formula & space group & method & result \\
\hline
SiH3F & P21/c & r²SCAN + spin-orbit coupling & magnitude of the valence-band spin splitting 0.00 meV; k-linear spin-splitting coefficient of the valence band 0.00 eV Å; spin-splitting energy ΔE (CB) 0.00 meV; spin-splitting coefficient αCB 0.00 eV Å \\
orthorhombic CoFe2 & Cmmm, No. 65 & r2SCAN & small-sphere absorption in water over the 400–700 nm range 15 μm²/μm³; small-sphere absorption in water over the 700–1350 nm range 5.6 μm²/μm³ \\
LaAlNpO6 & P-31c & r2SCAN & E_hull 44 meV/atom; atomization energy per atom 6.52 eV atom⁻¹; ρ 6.64 g/cm³; formation energy E_f calculated with spin–orbit coupling (SOC) -3.341 eV atom⁻¹ \\
orthorhombic Zn4Sr3 & Cmcm, No. 63 & r2SCAN & reflectivity for light of wavelength 450 nm 60 %; reflectivity for light of wavelength 550 nm 59 %; reflectivity for light of wavelength 633 nm 64 %; reflectivity for light of wavelength 650 nm 65 % \\